Relaxed structures from a DFT study of a Si dangling bond (backed by three O) near the interface of SiO2 on Si(001) (model 3)

They can include metastable forms and reference structures, such as a clean host or a free molecule. Learned potentials proposed many of the starting structures, and made any amorphous part.

A reaction's end (ClH7O69Si133), relaxed in HSE06:
210
Lattice="10.8886 0 0 0 10.8886 0 0.5359 0.1607 30.0152" pbc="T T T"
O 2.809 8.171 0.185
O 8.308 2.688 0.281
Si 1.654 7.081 0.63
Si 1.276 1.252 0.726
Si 4.39 4.1 0.652
Si 3.928 9.293 0.653
Si 7.238 1.547 0.802
Si 7.447 7.362 0.815
Si 9.123 9.091 0.792
Si 9.424 3.758 0.856
Si 2.82 5.403 1.876
Si 8.318 5.5 1.999
Si 0.084 8.191 1.988
Si 5.57 8.195 1.974
Si 2.818 10.898 1.99
Si 5.66 2.755 2.073
Si 8.287 10.836 2.134
Si 0.044 2.599 2.184
Si 4.214 1.369 3.343
Si 1.484 4.072 3.334
Si 4.215 6.752 3.289
Si 6.97 4.148 3.416
Si 9.71 6.776 3.397
Si 1.447 9.549 3.366
Si 6.829 9.554 3.436
Si 9.629 1.259 3.537
Si 2.849 2.726 4.704
Si 0.161 5.42 4.749
Si 5.553 5.458 4.739
Si 2.846 8.141 4.654
Si 8.274 8.155 4.703
Si 5.52 0.032 4.782
Si 8.286 2.728 4.771
Si 0.14 10.836 4.829
Si 1.498 1.366 6.101
Si 6.909 1.384 6.119
Si 4.202 4.084 6.085
Si 9.675 4.067 6.107
Si 1.515 6.803 6.077
Si 6.925 6.813 6.093
Si 4.166 9.508 6.075
Si 9.623 9.486 6.118
Si 8.294 5.434 7.433
Si 11.013 8.136 7.438
Si 5.554 8.178 7.441
Si 2.833 10.877 7.448
Si 0.133 2.708 7.469
Si 5.558 2.741 7.458
Si 2.858 5.448 7.453
Si 8.28 10.89 7.454
Si 4.196 1.367 8.783
Si 9.645 1.353 8.828
Si 1.5 4.074 8.806
Si 6.939 4.088 8.81
Si 4.214 6.813 8.822
Si 9.662 6.779 8.793
Si 1.464 9.517 8.799
Si 6.905 9.543 8.808
Si 8.283 8.148 10.112
Si 5.543 10.928 10.15
Si 2.867 2.722 10.162
Si 8.283 2.726 10.185
Si 11.021 5.421 10.15
Si 5.592 5.45 10.168
Si 2.833 8.18 10.167
Si 11.01 10.87 10.172
Si 1.511 1.349 11.505
Si 6.873 1.394 11.539
Si 4.24 4.083 11.525
Si 9.669 4.085 11.531
Si 1.495 6.769 11.509
Si 6.956 6.812 11.521
Si 9.617 9.49 11.483
Si 4.182 9.586 11.508
Si 11.052 2.707 12.838
Si 10.955 8.088 12.818
Si 5.573 8.223 12.794
Si 8.212 10.838 12.798
Si 2.905 5.449 12.874
Si 8.317 5.451 12.902
Si 2.846 10.922 12.932
Si 5.558 2.771 12.972
Si 9.599 1.314 14.05
Si 1.427 9.438 14.113
Si 1.554 4.053 14.199
Si 4.276 6.894 14.181
Si 6.876 9.523 14.237
Si 6.963 4.161 14.322
Si 9.654 6.79 14.31
Si 4.196 1.405 14.364
Si 10.877 10.751 15.369
Si 8.374 2.676 15.502
Si 2.815 8.176 15.499
Si 11.099 5.389 15.557
Si 5.762 5.766 15.622
Si 8.244 8.185 15.618
Si 3.032 2.973 15.725
Si 5.576 10.9 15.66
O 1.047 0.855 16.128
Si 10.107 3.647 16.745
Si 4.21 4.63 16.82
Si 7.265 1.154 16.899
Si 1.787 6.558 16.858
Si 4.003 9.625 16.875
Si 9.387 9.751 16.867
Si 0.816 2.015 17.231
O 2.329 2.611 17.215
Si 6.905 7.128 17.237
O 3.009 5.606 17.389
O 8.346 10.91 17.4
H 3.094 10.556 17.596
O 5.022 4.002 18.079
H 9.704 4.042 18.106
O 6.759 2.006 18.197
O 1.065 7.2 18.166
O 9.992 8.989 18.186
Si 5.384 8.536 18.369
O 11.203 1.28 18.58
Si 6.313 3.42 18.839
O 7.56 4.464 18.858
O 9.554 6.446 18.93
Si 10.615 7.68 18.916
Si 7.983 6.024 19.11
O 6.01 9.821 19.201
O 4.8 7.523 19.532
Si 10.918 1.261 20.161
O 5.833 3.181 20.343
O 11.05 8.136 20.404
O 9.332 1.22 20.53
O 4.689 0.834 20.635
O 0.675 2.611 20.742
O 7.722 6.296 20.704
Si 5.657 10.435 20.664
O 0.675 10.78 20.751
O 3.263 2.975 21.022
Si 4.6 7.7 21.135
Si 4.737 2.356 21.186
O 7.026 10.941 21.33
O 1.606 4.994 21.447
Si 10.896 9.43 21.358
O 3.083 7.276 21.492
O 4.929 9.247 21.496
O 9.307 9.697 21.544
Si 8.583 0.251 21.604
Si 1.805 3.381 21.58
O 5.575 6.757 22.005
Si 7.051 6.128 22.174
Si 2.367 6.11 22.346
O 5.267 2.516 22.703
O 6.981 4.581 22.659
O 0.677 9.15 22.782
O 8.755 0.877 23.074
O 1.583 2.868 23.111
O 3.5 5.266 23.133
O 7.823 6.954 23.338
H 2.355 1.281 23.426
Cl 3.153 0.254 23.503
O 1.394 6.744 23.456
Si 6.219 3.481 23.581
H 1.926 3.392 23.846
Si 0.685 8.094 23.992
O 7.235 2.541 24.409
O 10.082 7.708 24.407
Si 8.091 1.174 24.507
O 5.318 4.276 24.667
Si 3.935 5.09 24.668
Si 8.608 7.2 24.733
O 7.17 10.794 24.956
O 2.719 4.217 25.314
O 1.434 8.719 25.259
O 4.103 6.526 25.361
O 9.322 1.418 25.527
O 8.694 5.793 25.548
O 7.926 8.35 25.657
O 5.415 8.814 25.785
Si 6.865 9.541 25.947
O 0.762 2.668 26.169
H 2.893 10.611 26.17
Si 4.546 7.618 26.469
Si 2.156 9.407 26.531
Si 2.035 3.552 26.624
Si 10.16 2.204 26.651
O 9.364 3.581 26.995
Si 8.973 5.159 27.011
O 3.217 8.293 27.099
O 3.139 2.614 27.325
O 5.322 4.123 27.448
O 6.924 10.164 27.449
O 1.628 4.745 27.619
O 5.419 6.802 27.572
O 1.031 9.834 27.62
O 10.195 5.998 27.698
O 5.368 1.424 27.788
O 10.364 1.144 27.865
O 7.623 5.332 27.875
Si 4.574 2.805 28.035
Si 6.04 5.415 28.135
Si 6.149 0.204 28.524
Si 0.575 5.498 28.579
Si 10.995 10.722 28.601
O 9.864 9.744 29.234
O 1.375 6.686 29.324
O 5.099 10.161 29.333
H 7.704 7.287 29.396
O 7.205 0.897 29.522
O 4.383 3.119 29.613
O 10.887 4.432 29.635
H 2.358 2.336 29.747
O 5.773 5.329 29.737
O 0.938 0.312 29.898

A reaction's end (ClH7O69Si133), relaxed in HSE06:
210
Lattice="10.8886 0 0 0 10.8886 0 0.5359 0.1607 30.0152" pbc="T T T"
O 2.855 8.201 0.17
O 8.347 2.73 0.281
Si 4.415 4.142 0.641
Si 1.688 7.119 0.621
Si 1.288 1.257 0.699
Si 3.986 9.304 0.669
Si 7.279 1.583 0.787
Si 7.475 7.381 0.818
Si 9.153 9.11 0.773
Si 9.463 3.793 0.864
Si 2.841 5.43 1.871
Si 2.841 0.027 1.971
Si 8.347 5.524 2.008
Si 0.112 8.217 1.983
Si 5.603 8.2 1.997
Si 5.687 2.785 2.054
Si 8.312 10.857 2.118
Si 0.073 2.607 2.177
Si 4.238 1.393 3.326
Si 1.509 4.086 3.327
Si 4.237 6.762 3.299
Si 6.994 4.164 3.415
Si 9.74 6.801 3.397
Si 1.475 9.571 3.362
Si 6.862 9.576 3.436
Si 9.651 1.273 3.532
Si 2.874 2.742 4.7
Si 0.183 5.432 4.745
Si 5.574 5.466 4.744
Si 2.866 8.157 4.655
Si 8.301 8.174 4.707
Si 5.54 0.052 4.772
Si 8.307 2.74 4.769
Si 0.162 10.851 4.827
Si 1.519 1.381 6.098
Si 6.928 1.397 6.118
Si 4.223 4.093 6.09
Si 9.695 4.08 6.105
Si 1.535 6.814 6.077
Si 6.946 6.828 6.092
Si 4.188 9.525 6.072
Si 9.648 9.501 6.123
Si 8.312 5.444 7.434
Si 0.143 8.144 7.443
Si 5.571 8.19 7.44
Si 2.85 10.888 7.447
Si 0.151 2.719 7.468
Si 5.576 2.748 7.464
Si 2.875 5.458 7.456
Si 8.297 10.901 7.456
Si 4.211 1.374 8.788
Si 9.662 1.363 8.83
Si 1.515 4.083 8.81
Si 6.955 4.097 8.814
Si 4.231 6.824 8.825
Si 9.678 6.786 8.797
Si 1.483 9.525 8.802
Si 6.921 9.552 8.811
Si 8.294 8.152 10.116
Si 2.879 2.727 10.167
Si 8.297 2.732 10.191
Si 11.034 5.425 10.157
Si 5.604 5.457 10.171
Si 2.847 8.185 10.174
Si 5.554 10.93 10.155
Si 11.023 10.876 10.174
Si 1.523 1.353 11.511
Si 6.882 1.397 11.543
Si 4.251 4.09 11.53
Si 9.681 4.089 11.542
Si 1.506 6.772 11.516
Si 6.968 6.816 11.528
Si 9.63 9.494 11.486
Si 4.194 9.588 11.519
Si 10.961 8.087 12.825
Si 5.58 8.219 12.807
Si 8.218 10.837 12.8
Si 11.063 2.707 12.85
Si 2.913 5.449 12.885
Si 8.324 5.453 12.912
Si 2.853 10.924 12.94
Si 5.566 2.775 12.977
Si 9.603 1.31 14.052
Si 1.433 9.435 14.12
Si 1.564 4.052 14.216
Si 4.282 6.89 14.197
Si 6.889 9.519 14.244
Si 6.97 4.16 14.332
Si 9.66 6.791 14.322
Si 4.202 1.412 14.369
Si 10.878 10.746 15.373
Si 8.383 2.674 15.507
Si 2.816 8.173 15.511
Si 11.103 5.387 15.572
Si 5.762 5.754 15.643
Si 8.25 8.182 15.637
Si 3.038 2.968 15.75
Si 5.587 10.905 15.654
O 1.05 0.873 16.099
Si 10.109 3.644 16.761
Si 7.268 1.154 16.901
Si 4.209 4.625 16.855
Si 1.784 6.56 16.879
Si 4.011 9.636 16.865
Si 9.392 9.75 16.888
Si 0.814 2 17.235
O 2.328 2.596 17.235
Si 6.904 7.118 17.256
O 3.005 5.606 17.407
O 8.343 10.908 17.409
H 3.104 10.568 17.589
O 5.011 4.012 18.13
H 9.685 4.04 18.116
O 6.748 2.006 18.191
O 1.053 7.199 18.185
O 9.982 8.986 18.213
Si 5.366 8.532 18.365
O 11.192 1.212 18.552
Si 6.296 3.398 18.876
O 7.539 4.449 18.923
Si 10.605 7.675 18.943
O 9.543 6.44 18.956
Si 7.974 6.012 19.142
O 5.989 9.791 19.235
O 4.72 7.519 19.492
Si 10.908 1.21 20.137
O 5.814 3.086 20.368
O 11.035 8.125 20.434
O 9.32 1.138 20.495
O 0.642 2.576 20.693
O 7.717 6.306 20.735
Si 5.657 10.36 20.72
O 4.671 0.745 20.757
O 0.701 10.756 20.752
O 3.234 2.888 21.019
Si 4.532 7.642 21.1
Si 4.706 2.293 21.225
O 1.61 4.925 21.357
Si 10.941 9.419 21.399
O 7.043 10.837 21.37
O 3.009 7.247 21.459
O 4.92 9.159 21.528
Si 8.594 0.224 21.631
Si 1.772 3.311 21.566
O 9.367 9.695 21.669
O 5.477 6.626 21.911
Si 6.968 6.075 22.159
Si 2.314 6.044 22.282
O 6.945 4.518 22.615
O 5.2 2.478 22.757
O 0.795 9.127 22.798
O 8.734 0.962 23.051
O 1.5 2.835 23.08
O 3.456 5.248 23.104
O 1.288 6.631 23.372
O 7.596 6.916 23.393
Si 6.175 3.469 23.588
H 1.942 3.259 23.819
Si 0.597 7.978 23.913
O 9.933 7.688 24.107
O 7.189 2.553 24.442
Si 8.094 1.215 24.502
O 5.299 4.325 24.648
Si 3.904 5.124 24.637
Si 8.533 7.193 24.68
O 7.208 10.804 24.933
O 2.712 4.253 25.316
O 4.067 6.581 25.302
O 1.203 8.406 25.336
Cl 2.784 10.873 25.306
O 9.326 1.48 25.512
O 8.736 5.818 25.526
O 7.966 8.365 25.653
O 5.46 8.827 25.752
Si 6.902 9.559 25.93
O 0.756 2.728 26.214
Si 4.532 7.668 26.408
Si 2.005 9.329 26.376
Si 2.045 3.601 26.633
Si 10.149 2.255 26.656
O 9.339 3.622 27.015
Si 8.978 5.208 27.006
O 3.21 8.422 26.987
O 3.169 2.675 27.324
O 5.363 4.149 27.436
O 6.957 10.195 27.426
O 5.347 6.832 27.543
O 0.999 9.899 27.5
O 1.657 4.803 27.627
O 10.205 6.031 27.703
O 5.405 1.454 27.805
O 7.614 5.438 27.837
O 10.333 1.173 27.858
Si 4.608 2.84 28.032
H 3.042 0.506 28.075
Si 6.031 5.472 28.111
Si 6.21 0.234 28.521
H 3.186 10.827 28.526
Si 0.595 5.548 28.581
Si 10.991 10.748 28.558
O 9.899 9.735 29.204
O 1.396 6.748 29.311
H 7.72 7.305 29.403
O 5.233 10.156 29.378
O 7.284 0.946 29.484
O 4.406 3.159 29.607
H 2.374 2.362 29.741
O 10.925 4.486 29.65
O 5.776 5.383 29.716
O 0.941 0.332 29.854
